- hexagonal GaAlBaO4 (P63, hexagonal): WC (remark: doubtful: it includes the strain energy of another functional's geometry) ΔH_mix relative to BaAl2O4 (P6322) and BaGa2O4 (P6322) 3.111 meV atom⁻¹
- trigonal ordered BaAl0.5Ga1.5O4 (P3, trigonal): HSE06 (remark: doubtful: the cell and its end members may not have kept one structure) ΔH_mix relative to BaAl2O4 (P6322) and BaGa2O4 (P6322) 1.552 meV atom⁻¹